{"compound": "low-cristobalite SiO₂(101) carrying 4.9 single silanol (≡Si–OH) sites per nm²", "system": "etch step (*NH)SiF2(CH3) + HF(g) + H2O(g) → *NH2 + H2O(g) + SiF3(CH3)(g) (HF breaking the last Si-N back bond, with H2O as the proton's relay), simulation cell of 1.63 nm²", "method": "transition-state theory on HSE06-D3(BJ)//r²SCAN+rVV10 with a CCSD(T) cluster correction", "remark": "r2SCAN+rVV10 missed its lab check on barriers", "log base 10 of the per-second reaction rate constant of the adsorbed species at 25 °C": -1.4, "log base 10 of the per-second reaction rate constant of the adsorbed species at 250 °C": 4.1, "log base 10 of the per-second reaction rate constant of the adsorbed species at 600 °C": 7.0}
{"compound": "Ga_i near the a-HfO₂/a-In₃GaZn₂O₈ interface", "system": "0.0 Å into the amorphous In3GaZn2O8 from interface 2, bonded to 4 O at charge +3, bonded to 1 Ga + 3 O at charge +1", "method": "HSE06", "remark": "one site in one model", "M_tot (spin) for charge state +1 [μB]": 0.00, "d(Ga–O), shortest bond of the Ga atom, q = +1 [Å]": 1.870, "q_IAO(Ga), charge state +1 [e]": 0.48}